compound  system  method  remark  log10 of the diffusivity's Arrhenius prefactor in cm²/s (charge +2, 100 to 400 °C)
oxygen vacancy in amorphous In–Ga–Zn–O (In:Ga:Zn = 3:1:2)  168-atom sample no. 3  HSE06 (relaxed in HSE06) + transition-state theory with r2SCAN prefactors  a learned potential made the glass; not checked against measurements; corrected for the glass's own relaxation  -1.3